First-principles data

At the MACE-MPA-0 (machine-learned potential) level, the (11-20) surface of Mg4Ag3Sn (R-3m) (11.8 Å film) shows a surface energy of 0.65 J/m2.
According to r²SCAN, the (001) surface of Co2PdNi2 (I4/mmm) (8.8 Å film) has a surface energy of 2.36 J/m2.
According to r2SCAN+D3(BJ)-ATM, a (11-20) slab of Ba8IrSr6 (R-3) (11.4 Å film) has a surface energy of 0.41 J/m2.
At the HSE06 level, a (11-20) slab of CoCuSn4 (R-3m) (6.6 Å film) (remark: doubtful: it includes the strain energy of another functional's geometry) shows a surface energy of 0.77 J/m2.
At the GAM level, a (11-20) slab of ClO3Tl (R3m) (8.9 Å film) (remark: doubtful: it includes the strain energy of another functional's geometry) shows a surface energy of 0.12 J/m2.
At the PBEsol level, a (100) slab of AgCu2Mg (I-4m2) (7.7 Å film) shows a surface energy of 1.29 J/m2.
According to PET-MAD-S 1.6 (machine-learned potential), the (010) surface of YAsS (Pnma) (5.7 Å film) has a surface energy of 1.45 J/m2.
At the r2SCAN+SOC level, a (110) slab of L21 Au2InTh (10.0 Å film) (remark: doubtful: it includes the strain energy of another functional's geometry) shows a surface energy of 1.07 J/m2.
At the r²SCAN level, a (010) slab of GeSe2Te3Y6 (C2/m) (12.4 Å film) shows a surface energy of 0.82 J/m2.
According to HSE06, a (001) slab of Pd5Te2 (C2/m) (11.8 Å film) (remark: doubtful: it includes the strain energy of another functional's geometry) has a surface energy of 0.71 J/m2.
At the rSCAN level, a (311) slab of antifluorite Mg2Si (22.9 Å film) (remark: doubtful: it includes the strain energy of another functional's geometry) shows a surface energy of 1.28 J/m2.
At the vdW-DF3-opt1 level, a (010) slab of CFSr (C2/m) (4.1 Å film) (remark: doubtful: it includes the strain energy of another functional's geometry) shows a surface energy of 0.69 J/m2.
At the HSE06 level, the (110) surface of Nb5Mo4Co (P4/mmm) (6.8 Å film) (remark: doubtful: it includes the strain energy of another functional's geometry) shows a surface energy of 2.48 J/m2.
According to r2SCAN+rVV10+SOC, a (10-10) slab of Al4MgY (P-3m1) (9.5 Å film) (remark: doubtful: it includes the strain energy of another functional's geometry) has a surface energy of 1.19 J/m2.
According to vdW-DF-C09, the (100) surface of MgAg8In2 (C2/m) (21.5 Å film) (remark: doubtful: it includes the strain energy of another functional's geometry) has a surface energy of 1.20 J/m2.
At the PBEsol level, a (001) slab of Ba2NbO4 (I4/mmm) (19.8 Å film) shows a surface energy of 0.50 J/m2.
At the PET-OMat-S (machine-learned potential) level, a (111) slab of Br6Cs2U (Fm-3m) (19.1 Å film) shows a surface energy of 0.03 J/m2.
According to LDA, a (100) slab of CaCd2Cu9 (P4/mbm) (12.4 Å film) (remark: doubtful: it includes the strain energy of another functional's geometry) has a surface energy of 1.92 J/m2.
At the vdW-DF-C09 level, a (110) slab of CaHgP2Sr (Cmc21) (12.3 Å film) (remark: doubtful: it includes the strain energy of another functional's geometry) shows a surface energy of 1.25 J/m2.
At the HSE12s level, a (11-20) slab of AmF2O2Rb (R-3m) (4.2 Å film) (remark: doubtful: it includes the strain energy of another functional's geometry) shows a surface energy of 0.21 J/m2.
According to HSE06, the (11-20) surface of Cd3HgS2Te2 (P3m1) (4.4 Å film) has a surface energy of 0.14 J/m2.
According to PBEsol, a (110) slab of MgNb2Rh3 (P4/mmm) (4.1 Å film) has a surface energy of 2.12 J/m2.
According to PET-OMat-S (machine-learned potential), the (11-20) surface of ilmenite NiTiO3 (R-3) (10.0 Å film) (remark: not the ground state) has a surface energy of 1.33 J/m2.
According to LDA, a (110) slab of AuCsSe3U (Cmcm) (4.0 Å film) (remark: doubtful: it includes the strain energy of another functional's geometry) has a surface energy of 0.68 J/m2.